Calculated properties

[r2SCAN+U shifted to the HSE06 gap] NaCr3O8 in C2/m: refractive index at long wavelengths = 2.17, electronic permittivity = 4.72, refractive index at 589 nm = 2.30, birefringence at long wavelengths = 0.042, birefringence at 589 nm = 0.083, Abbe number = 11
[r2SCAN+U shifted to the HSE06 gap] CrGeVO6 in P42nm: refractive index at 589 nm (across c) = 3.37, refractive index at 589 nm (along c) = 3.08
[r2SCAN+rVV10 shifted to the HSE06 gap] CrO2Cl2 in P21: refractive index at 589 nm (along b) = 2.14, refractive index at 589 nm (at 29° from a) = 2.15, refractive index at 589 nm (at 12° from c) = 2.21
[hybrid DFT (HSE06)] BaAcAlS4 in P21/m: theoretical least direct gap = 3.05 eV, theoretical band gap with spin-orbit coupling = 2.85 eV, theoretical least direct gap with spin-orbit coupling = 3.05 eV